interstitial C near the SiO$_2$/4H-SiC interfaces on both polar faces (model 3), 0.6 Å into the amorphous SiO2 from interface 2, the C face, (000-1), of 4H-SiC against SiO2, bonded to 1 C + 1 O at charge +2, bonded to 1 C + 1 H + 2 Si at charge -2 by TASK (remark: one site in one model; includes a wider rearrangement of the stack; the defect moves or rebonds away from this site; the same calculation in HSE06 missed its lab check) => effective U for charge state -1 1.48 eV
V_O near the orthorhombic HfO$_2$(100)/amorphous SiO$_2$ interface, 5.7 Å into the amorphous SiO2 from interface 1, at a site bonded to 2 Si by r²SCAN (remark: one site in one model; includes a wider rearrangement of the stack; the same calculation in HSE06 missed its lab check) => effective U for charge state +1 -0.97 eV